First-principles data

Task: estimate the r²SCAN+rVV10 result for the rhombohedral Sb (0001)/stannite-type Cu2CdSnTe4 (101) interface (remark: this method failed a lab check: work of separation).
Answer: work per unit area to separate the interface into two free surfaces 0.477 J/m^2